crystal & space group & functional & V/N [Å³/atom] \\
\hline
rhombohedral ordered Sr₂AsBr₀.₅I₀.₅ & R3̄m & r2SCAN meta-GGA & 35 \\